Computed values

The point defect Sc_V in C15 V2Ta (space group Fd-3m) (1 out of 16) was studied in HSE06 (remark: doubtful: it includes the strain energy of another functional's geometry), where its substitution energy E_sub equals 2.58 eV. Within MACE-MPA-0 (machine-learned potential), the point defect Ta_Sc in Ni4ScLa (space group F-43m) (1 out of 4) is found to have a substitution energy E_sub of 1.82 eV. The point defect Ge_Si (5-fold site) in Ir4VLa2Si3 (space group P-4m2) (1 out of 9) was studied in r2SCAN, where its substitution energy E_sub equals 0.67 eV. Within r²SCAN+rVV10, the point defect Cu_Hf in zircon-type HfSiO4 (1 out of 8) is found to have a substitution energy E_sub of 13.80 eV. Within PBEsol, the point defect P_O (site 2 of 2) in β-BeH2O2 (1 out of 16) is found to have a substitution energy E_sub of 6.90 eV. The point defect Pt_Ti in 1T-TiS2 (1 out of 9) was studied in rVV10, where its substitution energy E_sub equals 3.46 eV. The point defect Cd_Zn in Zn2AuMg (space group I4/mmm) (1 out of 16) was studied in vdW-DF-cx (remark: doubtful: it includes the strain energy of another functional's geometry), where its substitution energy E_sub equals 0.25 eV. Within PET-MAD-S 1.6 (machine-learned potential), the point defect P_Se in a sheet of ordered HfS1.5Se0.5 (1 out of 6) is found to have a substitution energy E_sub of 2.07 eV. The point defect Ti_Nb (site 2 of 2) in WNb2TaP4 (space group Pmm2) (1 out of 8) was studied in PBEsol, where its substitution energy E_sub equals -0.38 eV. The point defect H_O (6-fold site) in tetragonal perovskite HfSrO3 (1 out of 18) was studied in SevenNet-0 (machine-learned potential), where its substitution energy E_sub equals 5.57 eV. Within LDA, the point defect P_Se in a sheet of Ta2PtS4Se2 (1 out of 10) (remark: doubtful: it includes the strain energy of another functional's geometry) is found to have a substitution energy E_sub of 0.90 eV. Within optPBE-vdW, Zr substituting for Ta (site 1 of 2) in TiTa2NbC4 (space group P4mm) (1 in 8) is found to have a substitution energy E_sub of -0.54 eV. The point defect Na_Sr (13-fold site) in ordered Ba2.5Sr2.5Mg (space group C2/m) (1 out of 15) was studied in r²SCAN+rVV10+SOC (remark: doubtful: it includes the strain energy of another functional's geometry), where its substitution energy E_sub equals 0.25 eV. Within BEEF-vdW, Ag substituting for Au in BaAuZn2Ge (space group I4mm) (1 in 5) is found to have a substitution energy E_sub of 0.75 eV. The point defect Rh_Ga (site 2 of 2) in monoclinic Ga2S3 (space group Cc) (1 out of 12) was studied in WC (remark: doubtful: it includes the strain energy of another functional's geometry), where its substitution energy E_sub equals 2.79 eV. Within r2SCAN, the point defect Si_Ga (site 1 of 4) in ordered GaP0.75As0.25 (space group Pm) (1 out of 16) (remark: doubtful) is found to have a substitution energy E_sub of 1.12 eV. Within HSE06, the point defect Br_I (next to 3 Cs, 1 In and 2 Rb) in InRbCs2I4 (space group P2/m) (1 out of 16) is found to have a substitution energy E_sub of -0.39 eV. The point defect Na_Ba (site 3 of 3) in Nb4Ba5O15 (space group P-3m1) (1 out of 5) was studied in MACE-MPA-0 (machine-learned potential), where its substitution energy E_sub equals 3.65 eV. Within HSE06, the point defect Br_Cl in CsClF2 (space group C2/m) (1 out of 8) is found to have a substitution energy E_sub of -0.46 eV. The point defect Ir_Co in CoSi (space group P2_1/c) (1 out of 16) was studied in PBEsol, where its substitution energy E_sub equals 0.28 eV. Within HSE06, the point defect Sb_Te (site 3 of 4) in Cd5MgS2Te4 (space group P3m1) (1 out of 12) (remark: doubtful: it includes the strain energy of another functional's geometry) is found to have a substitution energy E_sub of 1.88 eV. Within PBEsol, the point defect Ir_Ga in L12 GaFe3 (1 out of 8) is found to have a substitution energy E_sub of 1.02 eV. Within TM, the point defect Ba_Sr in Mg5Sr (space group P6/mmm) (1 out of 12) (remark: doubtful: it includes the strain energy of another functional's geometry) is found to have a substitution energy E_sub of -0.09 eV. The point defect Ge_As (site 1 of 2) in Ga3In3P4As2 (space group P1) (1 out of 6) was studied in HSE06, where its substitution energy E_sub equals 1.78 eV.